Simulation summary

Task: estimate the r²SCAN+D3(BJ) result for a neutral Mg vacancy in MgWPd6 (space group P4/mmm) (32-atom cell).
Answer: density of states within about 0.4 eV of the Fermi level 0.450 states/eV per atom

Q: What does vdW-DF2 give for a neutral P monovacancy (site 2 of 2) in As2P3SbSc6 (space group C2/m, No. 12) (36-atom simulation cell)?
A: The density of states within about 0.4 eV of the Fermi level is 0.256 states/eV per atom.